Computed values

At the r2SCAN meta-GGA level, rhombohedral B6HfSc2 [R-3m] shows a density of 6.17 g/cm³, a cohesive energy of 6.69 eV/atom and a states at Fermi level of 0.229 per eV per atom.
At the rev-vdW-DF2 level, rhombohedral AsBiF5Pb2Tl [R3m] (spin-paired calculation) shows a density of 7.58 g/cm³.
As measured, As2S3 (phase not stated) has a density of 3.43 g/cm³ (300 K) and a cohesive energy of 3.32 eV per atom (heats of formation). According to r2SCAN+rVV10, monoclinic arsenious sulfide [C2] has a density of 3.42 g/cm³, an energy above competing phases of 9 meV/atom and a cohesive energy of 3.22 eV/atom.
According to DFT (PBEsol), tetragonal NNbV [P4/nmm] has a density of 7.66 g/cm³, an energy above competing phases of 105 meV/atom and a states at Fermi level of 0.47 per eV per atom.
When AlPO4 (berlinite, P3121) is measured, the density is 2.64 g/cm³ (natural crystal). According to r2SCAN+rVV10, monoclinic aluminium orthophosphate [P21] has a density of 2.31 g/cm³, an energy above competing phases of 23 meV/atom and a cohesive energy of 5.97 eV/atom.
According to r2SCAN meta-GGA, tetragonal ordered TaW0.5Mo0.5N [P4mm] has a density of 14.98 g/cm³, an energy above competing phases of 49 meV/atom, a cohesive energy of 7.37 eV/atom and a states at Fermi level of 0.23 per eV per atom.
At the r2SCAN meta-GGA level, cubic RhSnZr [F-43m] shows a density of 8.18 g/cm³, an energy above competing phases of 49 meV/atom, a cohesive energy of 5.59 eV/atom and a states at Fermi level of 1.72 per eV per atom.
According to r2SCAN meta-GGA, BiScS3 [P21/m] has a density of 4.68 g/cm³, an energy above competing phases of 52 meV/atom and a cohesive energy of 4.28 eV/atom.
At the r2SCAN+rVV10 level, rhombohedral CuMgS3Tm [R3m] shows a density of 4.80 g/cm³ and an energy above competing phases of 36 meV/atom.
According to r2SCAN meta-GGA, cubic CuHg [P213] has a density of 13.09 g/cm³, an energy above competing phases of 214 meV/atom, a cohesive energy of 1.97 eV/atom and a states at Fermi level of 0.29 per eV per atom.
Experimentally, Zn3As2 (phase not stated) has a density of 5.578 g/cm³ (300 K, pycnometry). At the r2SCAN meta-GGA level, Zn3As2 [P-421m] shows a density of 5.93 g/cm³ and a cohesive energy of 2.23 eV/atom.
According to r2SCAN meta-GGA, tetragonal LiN2OZr2 [I4/mmm] has a density of 5.78 g/cm³, an energy above competing phases of 9 meV/atom, a cohesive energy of 6.43 eV/atom and a states at Fermi level of 0.19 per eV per atom.
According to r2SCAN meta-GGA, GaAlSiO4 [R3c] has a density of 2.86 g/cm³, an energy above competing phases of 138 meV/atom and a cohesive energy of 5.80 eV/atom.
In the lab, MgF2 (P42/mnm) shows a cohesive energy of 5.257 eV per atom (298 K). In the lab, MgF2 (tetragonal, P42/mnm) shows a density of 3.13 g/cm³. At the r2SCAN meta-GGA level, pyrite-type magnesium difluoride shows a density of 3.44 g/cm³, an energy above competing phases of 57 meV/atom and a cohesive energy of 4.93 eV/atom.
According to r2SCAN meta-GGA, orthorhombic CaGa4Ir [Pmma] has a density of 7.73 g/cm³, an energy above competing phases of 42 meV/atom, a cohesive energy of 3.98 eV/atom and a states at Fermi level of 0.21 per eV per atom.
According to r2SCAN meta-GGA, tetragonal AlCuLi4Si2 [P-4m2] has a density of 2.72 g/cm³, a cohesive energy of 3.17 eV/atom and a states at Fermi level of 0.008 per eV per atom.
At the r2SCAN+U level, GaCrTeO6 [P42nm] shows a density of 6.12 g/cm³ and an energy above competing phases of 0 meV/atom.
At the r2SCAN meta-GGA level, LiCuCr4Te8 [F-43m] shows a density of 5.97 g/cm³, an energy above competing phases of 13 meV/atom, a cohesive energy of 3.17 eV/atom and a states at Fermi level of 0.38 per eV per atom.
According to r2SCAN+U, rhombohedral Ni2O6Sr3 [R-3c] has a density of 5.65 g/cm³ and an energy above competing phases of -8 meV/atom.
According to r2SCAN meta-GGA, monoclinic As4Ca4GaLi [P21] has a density of 3.70 g/cm³, an energy above competing phases of -1 meV/atom and a cohesive energy of 3.64 eV/atom.
At the r2SCAN meta-GGA level, monoclinic ordered AlTiTa0.625Nb0.375O6 [Cm] shows a density of 5.69 g/cm³, an energy above competing phases of 28 meV/atom and a cohesive energy of 6.82 eV/atom.
At the r2SCAN meta-GGA level, Cu4Ga3Ge [R3] shows a density of 7.98 g/cm³, an energy above competing phases of 159 meV/atom, a cohesive energy of 3.44 eV/atom and a states at Fermi level of 0.30 per eV per atom.
At the r2SCAN meta-GGA level, tetragonal As10Co9Cs5Zn [I-4] shows a density of 5.90 g/cm³, an energy above competing phases of 33 meV/atom, a cohesive energy of 3.40 eV/atom and a states at Fermi level of 0.48 per eV per atom.
At the r2SCAN meta-GGA level, tetragonal CuMg4Pd [I422] shows a density of 4.05 g/cm³, an energy above competing phases of 8 meV/atom, a cohesive energy of 2.78 eV/atom and a states at Fermi level of 0.41 per eV per atom.